Computed values

Compound, Space group, System, Method, Remark, Result
the reaction Ti(CH3)Cl3* → Ti(CH3)Cl2* + Cl* on Al-terminated γ-TiAl(110), -, -, harmonic transition-state theory on RPBE//rev-vdW-DF2, -, log10 of the forward rate constant in s⁻¹ (200 °C) 9.2; log10 of the forward rate constant in s⁻¹ (300 °C) 9.9; log10 of the forward rate constant in s⁻¹ (400 °C) 10.5; log10 of the reaction probability per collision from the gas (300 °C) -0.1
W, Im-3m, substitutional Ti dopant, r²SCAN + defect scattering theory, spin-orbit coupling would change it, residual resistivity in the dilute limit 1.27 μΩ cm per at.%
the product complex of the gas-phase ligand exchange ZnCl2 + AlH(CH3)2 → ZnHCl + Al(CH3)2Cl, -, singlet, PW6B95-D3(BJ)//ωB97X-D3(BJ), not checked against measurements, enthalpy at 298 K relative to the separated reactants -170.0 kJ/mol
SiC, P63mc, "S substituting for C at the 30° C-core basal Shockley partial, 4H polytype, Burgers vector 1/3⟨1-100⟩, line along ⟨11-20⟩, glide plane (0001), core structure: glide set, with its core atoms paired along the line, one defect per 12.3 Å of line", DFT (r2SCAN), not checked against measurements, "transition level above the bulk valence band (+1/0, at the core) 0.94 eV; transition level above the bulk valence band (+2/+1, in the bulk) 2.11 eV; transition level above the bulk valence band (+1/0, in the bulk) 2.38 eV"
surface-hydroxylated (0001) α-Al2O3 (areal density of bridging OH = 15.3 nm⁻²), -, "Ga atom (bonded to 3 C, and to O of the surface) of intact adsorbed GaEt3, 0.73 nm⁻² coverage", r²SCAN ΔSCF on r²SCAN+rVV10 geometries, not checked against measurements, core-level Ga 2p3/2 binding-energy shift (relative to Ga bonded to 3 C in gaseous GaEt3) -2.09 eV; initial-state part of the Ga 2p3/2 shift (relative to Ga bonded to 3 C in gaseous GaEt3) -1.17 eV; final-state (screening) part of the Ga 2p3/2 shift (relative to Ga bonded to 3 C in gaseous GaEt3) -0.92 eV
wurtzite AlN(0001) thin-film capacitor with its top and bottom Pt(111) electrodes shorted together, -, "t_FE = 16 cation layers, Pt (fcc) strained to the FE, abrupt interfaces, single domain, P pointing toward higher layer numbers", r²SCAN+rVV10, not checked against measurements; an electrode reconstructed, out-of-plane polar cation-anion offset in cation plane 1 0.51 Å; out-of-plane polar cation-anion offset in cation plane 2 0.59 Å; out-of-plane polar cation-anion offset in cation plane 3 0.59 Å; out-of-plane polar cation-anion offset in cation plane 4 0.59 Å; out-of-plane polar cation-anion offset in cation plane 5 0.59 Å; out-of-plane polar cation-anion offset in cation plane 6 0.59 Å
Al(CH3)3F* dissociation to Al(CH3)3* + F* on the RhAl(110) surface exposing both Al and Rh, -, -, harmonic transition-state theory on optB88-vdW//rev-vdW-DF2, "the same calculation in rev-vdW-DF2 missed its lab check on barriers; only an estimate, as no saddle converged", "log10 of the forward rate constant in s⁻¹ (200 °C) 8.5; log10 of the forward rate constant in s⁻¹ (300 °C) 9.0; log10 of the forward rate constant in s⁻¹ (400 °C) 9.4; log10 of the backward rate constant in s⁻¹ (300 °C, per site at unit coverages) 10.4"
α-cristobalite SiO2(101) with 2.4 OSiMe3 and 2.4 OH per nm², -, "reaction O-H* + HfCl4 → O-HfCl3* + HCl (first ligand exchange), in-plane supercell area 1.63 nm²", r²SCAN+rVV10, -, zero-point correction to the activation barrier (from the adsorbed state) -0.14 eV; zero-point correction to the transition-state energy (relative to the separated reactants) -0.10 eV; zero-point correction to the adsorption energy before reaction 0.04 eV; zero-point correction to the reaction energy (from the separated reactants to the separated products) -0.11 eV
interstitial O in amorphous Ga-Zn-O with an Ga/Zn atomic ratio of 2/1, -, "site forming a peroxide O–O dimer in charge state 0, first O bound to Ga (1.85 Å) and Ga (1.97 Å), second to Zn (2.03 Å) and Ga (2.13 Å)", DFT (r2SCAN), "a learned potential made the glass; not checked against measurements, and a related check on crystals missed; a single hole may be bound too weakly; one site in one model", effective correlation energy U -0.75 eV
an O vacancy near the interface of amorphous HfO2 on amorphous InGaZn4O7, -, "3.1 Å into the amorphous HfO2 from interface 2, at a site bonded to 3 Hf + 1 Zn", hybrid DFT (HSE06), one site in one model, "net spin moment (charge state +2) 0.00 μB; shortest distance across the vacancy, Zn-Hf (charge state +2) 3.24 Å"
amorphous Ga-Zn-O with Ga:Zn = 1:1, -, "O atom (bonded to 3 Ga; 3.63 Å from the defect) at interstitial H (charge -1; as H on metal; nearest metals Zn at 1.7 Å, Zn at 1.8 Å, Ga at 2.5 Å, Zn at 3.1 Å and Ga at 3.3 Å)", LAK on r²SCAN geometries, such values missed their lab check; a learned potential made the glass; usually not the lowest form at this charge, quadrupole coupling C_Q of ¹⁷O 4.95 MHz
CsCl-type RuAl, -, Pd replacing Ru, DFT-PBEsol, not checked against measurements, relaxation volume 0.9 Å³; slope of the formation energy with tensile biaxial strain in the (001) plane -13 meV/%; slope of the formation energy with tensile strain under uniaxial stress along [100] -4 meV/%
TaN, Fm-3m, "tensile axis ∥ [110], all other σ_ij = 0", RPBE, "not checked against measurements; in r2SCAN the structure is unstable, or nearly so, even before it's strained; earlier instabilities weren't tested", engineering tensile strain at the peak stress 6.9 %
Sb-doped zinc-blende GaN (4.17% of cations replaced), -, "no applied stress, one SQS realization with cell contents Ga46Sb2N48", r²SCAN+rVV10, not checked against measurements, lattice constant a 4.519 Å
"ZrO2:Ni (Pca2₁, 6.25% cation-site substitution, 3.12% of O sites vacant for charge balance)", -, "mechanically free, single Zr30Ni2O62 SQS, monodomain, long axis as 1, polarization as 3, sign of P taken from the fluorite reference", DFT (LDA), "not checked against measurements; the gap is narrow, which makes responses unsure", "piezoelectric constant d33 -1.9 pm/V; piezoelectric constant d31 6.8 pm/V; piezoelectric constant d32 -5.0 pm/V; piezoelectric constant d15 3.4 pm/V; piezoelectric constant d24 15.8 pm/V; piezoelectric constant d33,f of a clamped film (along c) -1.74 pm/V"
GeH3⁺ + ZrCl3 + 2e⁻ fragmentation channel of gas-phase Zr(GeH3)Cl3 under electron impact, -, -, ωB97M-V//ωB97X-D3(BJ), not checked against measurements, thermochemical threshold energy at 0 K 10.16 eV
2×1-reconstructed Si(100) with both atoms of each dimer terminated by one H apiece, -, "reaction AsH3 → AsH2* + H* (opening one of the surface's Si-Si bonds), 1.18 nm² supercell, gas pressure 10 Pa", transition-state theory on ωB97M-V//r²SCAN+rVV10, r2SCAN+rVV10 missed its lab check on sticking probabilities, "log10 of the net rate per site in s⁻¹, ignoring competing reactions (150 °C) -19.7; log10 of the net rate per site in s⁻¹, ignoring competing reactions (250 °C) -15.7; log10 of the net rate per site in s⁻¹, ignoring competing reactions (350 °C) -12.9; log10 of the net rate per site in s⁻¹, ignoring competing reactions (450 °C) -10.9"
free pair of neutral helium and krypton atoms, -, "lowest electronic state obtained, classical binary collision, repulsive part of the potential only, energy in the centre-of-mass frame", scalar-relativistic Hartree-Fock, the same calculation in r2SCAN missed its lab check on noble gases' repulsion below 80 eV, momentum-transfer cross section (at 100 eV) 1.65 Å²; momentum-transfer cross section (at 300 eV) 0.769 Å²; momentum-transfer cross section (at 1000 eV) 0.277 Å²; momentum-transfer cross section (at 3000 eV) 0.0969 Å²
"La,Ce-codoped polar orthorhombic (Pca2_1) HfO2 with La on 12.5% and Ce on 6.25% of the cation sites and compensating vacancies on 3.12% of the O sites", -, "no applied stress, one SQS realization with cell contents Hf26La4Ce2O62", DFT (r2SCAN), the polar phase is strongly distorted, mean static permittivity (at fixed strain) 26.1; static permittivity along the long axis a (at fixed strain) 23.0; static permittivity along b (at fixed strain) 27.1; static permittivity along the polar axis c (at fixed strain) 28.3
H3O⁺-promoted hydrolysis of the Si–N bond of the Si3N4 model cluster Si(OH)3-NH2 in water, -, "6 additional explicit water molecules, 1 M etchant, associative mechanism", ωB97M-V/SMD//B3LYP-D4, this method missed its lab check; the change with temperature is unreliable; ωB97M-V's Si-N barriers are far below those from measured etch rates, "Gibbs energy barrier at 80 °C (largest rise from the reactants or any minimum reached first) 25.3 kJ/mol; log10 of the Eyring rate per bond in s⁻¹ (80 °C, 1 mol/L of etchant) 9.1; Gibbs energy barrier at 160 °C (largest rise from the reactants or any minimum reached first) 34.2 kJ/mol; log10 of the Eyring rate per bond in s⁻¹ (160 °C, 1 mol/L of etchant) 8.8"
CH3CHCH adsorbed on Al/Ir-terminated IrAl(110), -, -, rev-vdW-DF2, -, net Bader charge on the adsorbate -0.49 e; work function change on adsorption (one adsorbate per 1.02 nm²) -0.52 eV; highest harmonic wavenumber of the adsorbate 3015 cm-1
H12Si108 model of a-Si:H with 10% H, -, "one NO molecule, at rest in the lowest-energy site of one cell, centered 2.22 Å from the nearest atom of the pristine glass, shortest contact N–H 2.40 Å", r²SCAN+rVV10, "a learned potential made the glass; the search can miss sites where the gas takes an electron or reacts; for the intact gas, which may also react with the glass", Bader charge of the molecule -0.14 e; share of the free molecule's spin that stays on it 0.92; bond length in the molecule 1.172 Å; largest displacement of an atom of the glass 0.25 Å; strain energy of the glass 0.06 eV
gas-phase dissociative electron attachment e⁻ + BCl3(PMe3) → BCl2(PMe3) + Cl⁻, -, -, PBE0-D3(BJ)//ωB97X-D3(BJ), not checked against measurements, thermochemical threshold energy at 0 K 1.05 eV
tetragonal (P42/nmc) ZrO2 with Ca on 3.12% of the cation sites and compensating vacancies on 1.56% of the O sites, -, "clamped to the polar phase's (111) plane at -3% biaxial strain, in its own lowest orientation, one quasi-random Zr31CaO63 cell", DFT-PBEsol, "not checked against measurements; the tetragonal cell is distorted, and is tetragonal only on average", shortest edge of the pseudocubic cell 5.110 Å; middle edge of the pseudocubic cell 5.134 Å; longest edge of the pseudocubic cell 5.259 Å
"amorphous mixed oxide of indium, gallium and zinc in the atomic proportions 1:2:1", -, "Zn atom (bonded to 5 O; 3.71 Å from the defect) at interstitial H (charge -1; as a hydroxyl; nearest metals In at 2.5 Å, In at 2.6 Å, In at 2.6 Å, Ga at 2.9 Å and In at 3.0 Å)", DFT (r2SCAN), "not checked against measurements; a learned potential made the glass; it may ionize in a larger cell; metals trap two of the electrons, and in HSE06 such forms are almost never as stable as charge +1; includes a lasting rearrangement of the glass; without the cell's charged background, about 0.2 eV higher per unit of positive charge; with the core hole its sign may differ", initial-state Zn 1s binding-energy shift (relative to its element's mean in the defect-free film) -0.42 eV; initial-state Zn 1s binding-energy shift (relative to the same atom without the defect) -0.07 eV
missing O atom near the interface of amorphous Al2O3 with amorphous InGa3Zn2O8, -, "1.2 Å from interface 2 in a-Al2O3, coordinated by 3 Al, E_F at the a-InGa3Zn2O8 VBM, chemical potential referenced to O2 molecules", DFT (r2SCAN), one site in one model; a nearby site is lower; a lower state of another sort isn't counted; not converged with the cell's size; a lower structure may be missing; not checked against measurements, formation energy (charge +2) 0.02 eV
"orthorhombic Hf0.5Zr0.5O2 MIM structure (W(001) electrodes, O excess of 6.0 atoms/nm²)", -, W atom (bonded to 2 O at 1.96 to 2.54 Å and 8 W at 2.68 to 3.30 Å; in the electrode's outer plane that the polarization points towards) in a stack, DFT (r2SCAN), "one small model of the interface; the stack has a lower, rebuilt form", Bader charge of W (ground state) 0.57 e
"initially bare amorphous InGaZnO4, after replacing 1.7 O per nm² by S", -, 1.16 nm² cell, rev-vdW-DF2//r²SCAN+rVV10, one patch of a glass that a learned potential made, shift of the vacuum level from the unmodified surface (against the potential deep in the slab) 0.04 eV
amorphous In-Zn-O with In:Zn = 1:1, -, "O atom (bonded to 1 In and 3 Zn; 2.59 Å from the defect) at an O vacancy holding one H (charge +1; as H on metal; the missing O was bonded to 1 In and 3 Zn; nearest metals Zn at 1.7 Å, In at 2.2 Å, Zn at 2.4 Å, Zn at 2.5 Å and In at 3.3 Å)", DFT (r2SCAN), "not checked against measurements; a learned potential made the glass; without the cell's charged background, about 0.2 eV higher per unit of positive charge; with the core hole its sign may differ", initial-state O 1s binding-energy shift (relative to its element's mean in the defect-free film) -0.14 eV; initial-state O 1s binding-energy shift (relative to the same atom without the defect) 0.25 eV
clean Ir(111) surface, -, "surface Ir atom (bonded to 9 Ir, and to Br of the adsorbate; level with the adsorbate-free surface's top heavy atom; one of 3 alike) beside adsorbed atomic Br, 0.98 nm⁻² coverage", r²SCAN+rVV10, -, shortest bond length Ir-Ir 2.63 Å; longest bond length Ir-Ir 2.81 Å; bond length Ir-Br (to the adsorbate) 2.59 Å
wurtzite AlN, P63mc, "Sb on Al's site, in the growth that favours it most, with chemical potentials relative to the elements of 0 eV for Sb and -2.23 eV for Al", r²SCAN with HSE06 band edges, not checked against measurements, formation energy with Fermi level at valence band top (charge +1) 1.89 eV; formation energy with Fermi level at valence band top (charge 0) 5.23 eV; formation energy with Fermi level at valence band top (charge -1) 10.03 eV; formation energy with Fermi level at valence band top (charge -2) 15.01 eV; formation energy with Fermi level at valence band top (charge -3) 20.73 eV
gas-phase reaction GeCl3(NH2) → GeCl3 + NH2, -, -, a collision-limit estimate on ωB97M-V//PBE0-D3(BJ), not checked against measurements, log10 of an upper bound on the high-pressure rate constant in s⁻¹ (200 °C) -20.1; log10 of an upper bound on the high-pressure rate constant in s⁻¹ (300 °C) -13.5; log10 of an upper bound on the high-pressure rate constant in s⁻¹ (400 °C) -8.8